We ran optB86b-vdW on a bilayer of α-In2Se3 (fourfold side up) on α-In2Se3 (fourfold side down) midway between AbBcA BaCcB and AbBcA CbAaC stacking (at -1% biaxial strain, sites lettered from the bottom, anions in capitals) (remark: not checked against measurements; a layer's own planes slip at some shifts, so it may keep its form only by symmetry; sensitive to the choice of valence shells) and found that its energy relative to AbBcA BaCcB stacking is 22.32 meV per unit cell and its interlayer spacing between the facing atomic planes is 3.090 Å.